Simulation summary

DFT (PBE) predicts that ZnMn2S4 (space group Fd-3m) has a volume of 16.8 Å³/atom.